First-principles data

formula	symmetry	system	theory	remark	result	observed
Pt2NiCo	Pmmm	1/1 SL	PET-OMat-S (machine-learned potential)	-	formation energy -0.10 eV/atom	-
ordered Mo0.5W0.5Pt2Pd2	P21/m	2/2 SL	WC	-	density of states within about 0.4 eV of the Fermi level 0.780 states/eV per atom	-
ThSi2-type YSi2	I41/amd	-	r²SCAN+SOC	-	formation energy -0.58 eV/atom	-
ZnNi2IrHf4	R-3m	-	r²SCAN	-	density 13.51 g/cm³; mean distance to the nearest neighbour 2.680 Å; lattice constant a 4.501 Å; lattice constant c 22.89 Å; mean distance from Hf to its 14 nearest neighbours 2.982 Å	-
L12 Rh3Ti	-	-	r²SCAN	-	lattice constant a 3.825 Å; density 10.58 g/cm³; mean distance to the nearest neighbour 2.705 Å; mean distance from Rh to its 12 nearest neighbours 2.705 Å	a = 3.821 Å (AuCu3 type), density 10.51 g/cm³
Al2AuKO4	P-3m1	2/2 SL	r²SCAN	-	volume 11.0 Å³/atom	-
BiCs2SbTe4	Pm	2/2 SL	r²SCAN	-	hole mass (harmonic mean over directions) 1.323 m_e	-
Ni2TiGe2	I4/mmm	-	PBEsol	-	formation energy -0.42 eV/atom	-
BiSbTe2Se2	Cm	1/1 SL	PBEsol	-	density 6.419 g/cm³; mean distance to the nearest neighbour 2.709 Å; lattice constant a 16.38 Å; lattice constant b 4.244 Å; lattice constant c 5.908 Å; β of the conventional cell 110.5 °	-
ordered Cs0.5Rb0.5Mg0.5Cd0.5Sb	Pmm2	1/1 SL	PBEsol	-	formation energy -0.50 eV/atom	-
GaAu3Ca	I4mm	-	r²SCAN	-	formation energy -0.55 eV/atom	-
ordered Ba0.5Sr0.5AuP	I-4m2	1/1 SL	optPBE-vdW	-	density of states within about 0.4 eV of the Fermi level 0.282 states/eV per atom	-
BaSrNi2S6	P-3m1	2 + 2 superlattice	LDA	doubtful: the average over energy may be far from the value at the Fermi level itself, and can even change the other way	density of states within about 0.4 eV of the Fermi level 0.534 states/eV per atom	-
6R-tantalum disulfide	R3m	-	LDA	-	density of states within about 0.4 eV of the Fermi level 0.496 states/eV per atom	-
RuFeTa6	Amm2	1/1 SL	r²SCAN	-	volume 16.4 Å³/atom	-
cubic strontium titanate	Pm-3m	-	vdW-DF-cx	-	onset of strong absorption (10 per μm) 2.577 eV; reflectance at 589 nm 24.10 %; refractive index at 589 nm 2.929; extinction coefficient at 589 nm 0.029; refractive index at 193 nm 1.902; extinction coefficient at 193 nm 0.727	refractive index 2.41 (cubic, mean index)
AgYLi2	F-43m	-	PET-OMAD-S (machine-learned potential)	-	Poisson's ratio (Hill average) 0.435; longitudinal speed of sound in a polycrystal 3.297 km/s; transverse speed of sound in a polycrystal 1.118 km/s; elastic Debye temperature 138.9 K	-
TiAlRu	Pmma	2 + 2 superlattice	PBEsol	-	density 6.583 g/cm³; mean distance to the nearest neighbour 2.587 Å; lattice constant a 12.11 Å; lattice constant b 3.843 Å; lattice constant c 7.626 Å; mean distance from Al to its 12 nearest neighbours 2.801 Å	-
ordered MnAl0.5In0.25Ga0.25	P4/mmm	1/1 SL	rVV10	-	bulk modulus 126 GPa	-
Ge4N4SO	Cm	-	HSE06	-	calculated band gap 4.15 eV	-
TiNi2Pt2	P2/c	2 + 2 superlattice	EAM (force field)	-	volume 13.6 Å³/atom	-
Nb4C3	R-3m	-	HSE06	-	formation energy -0.73 eV/atom	-
GaAlZnCoSc4	R3m	1/1 SL	SevenNet-0 (machine-learned potential)	-	elastic Debye temperature 257.0 K	-
PtSi2	Fm-3m	-	SCAN	-	density of states within about 0.4 eV of the Fermi level 0.262 states/eV per atom	-
AgKBr2	Pmmn	2/2 SL	PBEsol	doubtful	hole mass (harmonic mean over directions) 1.178 m_e	-
PtCoRuV	Pmmm	-	TM	-	density of states within about 0.4 eV of the Fermi level 0.790 states/eV per atom	-
Ir3Ru3V2	R-3m	1/1 SL	MACE-MPA-0 (machine-learned potential)	-	formation energy -0.30 eV/atom	-
GaAlS2Te	Imm2	1/1 SL	r²SCAN+rVV10	-	onset of strong absorption (10 per μm) 3.034 eV; reflectance at 589 nm 21.62 %; refractive index at 589 nm 2.738; extinction coefficient at 589 nm 0.000; refractive index at 193 nm 2.086; extinction coefficient at 193 nm 2.026	-
Nb2LuYO8	C2	1/1 SL	r²SCAN	-	volume 12.1 Å³/atom	-
C15 Mn2Zr	Fd-3m	-	rSCAN	-	density of states within about 0.4 eV of the Fermi level 1.064 states/eV per atom; spin polarisation near the Fermi level 14.95 %; largest spin moment on one atom 1.728 μB	-
TiHfGe	P4/nmm	-	rMS-RPBEl	doubtful: it includes the strain energy of another functional's geometry	formation energy -0.71 eV/atom	-
LaAg2Al2	I4/mmm	-	TM	-	formation energy -0.31 eV/atom	-